First-principles data

With B3LYP+SOC, we obtain for Cu4In4Te3SeS4 (P1) (remark: doubtful: the k-mesh, or the interpolation on it, may be too coarse) an alloy formation enthalpy from the P1 parent compounds CuInSeS and CuInTeS of 5.890 meV/atom.